Computed values

r2SCAN+rVV10 predicts that Na₃Sr₂NbSe₆ [C2/m, monoclinic] has a nearest neighbours (Nb–Se) of 2.61 Å, a nearest neighbours (Na–Se) of 2.91 Å and a nearest neighbours (Sr–Se) of 3.03 Å. r2SCAN meta-GGA predicts that Mn5Rh3 [Cmmm] has a nearest neighbours (Mn–Rh) of 2.61 Å and a nearest neighbours (Mn–Mn) of 2.65 Å. r2SCAN+rVV10 predicts that C₁₂H₁₆Cl₃N₈Ru [C2/c, monoclinic] has a nearest neighbours (N–H) of 1.02 Å, a nearest neighbours (C–H) of 1.08 Å, a nearest neighbours (C–N) of 1.33 Å, a nearest neighbours (Ru–N) of 2.06 Å, a nearest neighbours (H–Cl) of 2.16 Å and a nearest neighbours (Ru–Cl) of 2.34 Å. r2SCAN meta-GGA predicts that MgCu2Au [Pmmn] has a nearest neighbours (Cu–Au) of 2.65 Å and a nearest neighbours (Mg–Cu) of 2.72 Å.